Calculated properties

* As vacancy near the pseudomorphic In₀.₅Al₀.₅As/In₀.₅Ga₀.₅As(001) interface, in the In₀.₅Ga₀.₅As, 6.6 Å away from interface 1, site bonded to 2 gallium and 2 indium atoms: HSE (remark: one site in one model; one charge is only metastable; this method missed its lab check) vertical level above valence band of In0.5Ga0.5As (charge +1 to 0) 1.21 eV, relaxation energy after the vertical transition (charge +1 to 0) 0.43 eV, vertical level above valence band of In0.5Ga0.5As (charge 0 to +1) 0.37 eV, relaxation energy after the vertical transition (charge 0 to +1) 0.41 eV, mass-weighted displacement ΔQ between the charge states (+1/0) 6.1 amu^½ Å